Task: estimate the DFT-PBE result for a (110) slab of LaAu (space group Pm$\bar{3}$m, #221) (21.0 Å film).
Answer: mean density of states in a window of roughly ±0.2 eV centred on E$_F$ 0.925 states/eV per atom